Simulation summary

Q: What does PET-OMAD-S (machine-learned potential) give for a neutral Ne interstitial defect (Ne_i) in tetragonal ordered Ba0.75Ca0.25 (P4/mmm, no. 123) (32-atom simulation cell, Ca-rich chemical potentials)?
A: The ΔEf is 1.0 eV.

Task: estimate the r²SCAN result for the neutral Bi self-interstitial (Bi_i) in trigonal ZnBi2O6 (P-31m, no. 162) (27-atom cell, chemical potentials of the pure elements) (remark: doubtful: the cells may differ in a second way, such as a distortion that only some of them made, so their differences needn't come from the stated change).
Answer: ΔEf -3.2 eV

Task: estimate the rev-vdW-DF2 result for a neutral Y vacancy (site 2 of 2) in Y6SiTe3S2 (C2/m) (36-atom cell, from the pure elements) (remark: doubtful: it includes the strain energy of another functional's geometry).
Answer: ΔEf 2.3 eV

Task: estimate the r2SCAN+D3(BJ) result for a P substitutional on Se (PSe) in tetragonal Ta2Se (P4/nmm, no. 129) (1 of 8 replaced).
Answer: a-axis lattice constant 3.359 Å, lattice parameter c 9.798 Å, mean distance between the dopant and its 5 nearest neighbours 2.566 Å and ΔV/V (per-atom volumes) -1.706 %